Simulation summary

Crystal; Symmetry; System; Method; Density of states N(E) averaged over approximately EF ± 0.4 eV [states/eV per atom]
Hf₃Cu₄Si₂; P-62m, no. 189; neutral Hf on the Cu site (12-fold site), 27-atom host supercell; r2SCAN+SOC; 0.421